{"compound": "orthorhombic K3LaAs2(010) surface", "space_group": "Ibam", "method": "r2SCAN meta-GGA", "ionization energy [eV]": 2.2}
{"compound": "CaPtO3", "space_group": "Cmcm", "system": "(130) surface", "method": "r²SCAN+rVV10", "ionization energy [eV]": 4.3}
{"compound": "orthorhombic BeGeAs2(010) surface", "space_group": "Pna2_1", "method": "r2SCAN meta-GGA", "ionization energy [eV]": 5.2}
{"compound": "rhombohedral BaB2O4(01-15) surface", "space_group": "R-3", "method": "r²SCAN+rVV10", "ionization energy [eV]": 5.6}